Computed values

Calculations on SnSSe [Cm] (-1.2% equibiaxial strain in (100)) with PET-OMAD-S+D3(BJ) (machine-learned potential) yield a V/N of 22 Å3/atom.